| compound | space group | case | method | E_strain [meV per atom] | average in-plane normal stress (+ tensile, − compressive) [GPa] |
|---|---|---|---|---|---|
| rhombohedral Hg2Cd3S4Se | R3m | under biaxial strain of +1% in the (0001) plane | DFT-PBEsol | 1.451 | 0.909 |
| MgLa2SiO6 | I4/m | -1.2% biaxial strain in the (001) plane | DFT (r2SCAN) | 3.728 | -4.605 |